Computed values

Compound; Symmetry; Case; Method; off-center displacement of Ge [angstrom]
zinc-blende InP; F-43m; Ge on P's site, charge -1; r²SCAN; 0.00
C; Fd-3m; Ge on C's site, neutral; r²SCAN; 0.00
rutile SnO2; P42/mnm; Ge on Sn's site, neutral; r²SCAN; 0.00